RuCo₃ (space group #166) by r2SCAN meta-GGA => density of states within about 0.2 eV of the Fermi energy 0.801 states/eV per atom, ⟨vF⟩ 3.989 10⁵ m/s, electron spin polarization in an energy window around EF -29.63 %, largest single-site spin moment (m_max) 2.020 μ_B
Sc₂Mn₂Ni₃Rh (space group #69) by HSE06 hybrid DFT (remark: doubtful: the cell isn't fully relaxed) => density of states within about 0.2 eV of the Fermi energy 0.242 states/eV per atom, electron spin polarization in an energy window around EF -11.15 %, largest single-site spin moment (m_max) 4.244 μ_B
VNb₂N₃ (space group #8) by HSE06 hybrid DFT => density of states within about 0.2 eV of the Fermi energy 0.043 states/eV per atom
PdAgO₂ (space group #47), -2% biaxial strain in the (001) plane by BEEF-vdW => density of states within about 0.2 eV of the Fermi energy 0.528 states/eV per atom, ⟨vF⟩ 2.897 10⁵ m/s, strain energy per atom 5.076 meV atom⁻¹, average of the two in-plane principal stresses (tension taken as positive) -2.615 GPa
BaAuIn₃ (space group #107), +2% biaxial strain in the (110) plane by r2SCAN meta-GGA => density of states within about 0.2 eV of the Fermi energy 0.382 states/eV per atom, strain energy per atom 5.564 meV atom⁻¹, average of the two in-plane principal stresses (tension taken as positive) 1.535 GPa
orthorhombic palladium monosilicide, -3.6% uniaxial strain along [001] by HSE06 hybrid DFT => density of states within about 0.2 eV of the Fermi energy 0.177 states/eV per atom, strain energy per atom 8.577 meV atom⁻¹, uniaxial tensile stress (negative in compression) -4.871 GPa
WTi2C3 (space group Cm), on the lattice of WMo2C3 by HSE12 => density of states within about 0.2 eV of the Fermi energy 0.171 states/eV per atom
Ag2CoAl3 (space group P4/mmm), on the lattice of Ir2CoAl3 by r²SCAN+rVV10 => density of states within about 0.2 eV of the Fermi energy 0.399 states/eV per atom
Cu3Si2 (space group R-3m), +2.25% shear strain between [0001] and [1-100] by DFT (PBEsol) => density of states within about 0.2 eV of the Fermi energy 0.269 states/eV per atom, strain energy per atom 1.248 meV atom⁻¹, shearing stress 1.438 GPa
CaLaRh₂ (space group #225) by mBEEF => density of states within about 0.2 eV of the Fermi energy 0.458 states/eV per atom, ⟨vF⟩ 6.201 10⁵ m/s
HfFeNiSi₂ (space group #119), -0.8% uniaxial strain along [001] by HSE06 hybrid DFT => density of states within about 0.2 eV of the Fermi energy 0.296 states/eV per atom, strain energy per atom 0.716 meV atom⁻¹, uniaxial tensile stress (negative in compression) -2.285 GPa
cubic Laves phase TaCo₂ by DFT-LDA => density of states within about 0.2 eV of the Fermi energy 1.464 states/eV per atom, electron spin polarization in an energy window around EF -6.68 %, largest single-site spin moment (m_max) 0.168 μ_B